Simulation summary

With DFT (PBEsol), we obtain for monoclinic KAs<sub>2</sub> in C2/m a volume per atom of 28.5 Å3/atom.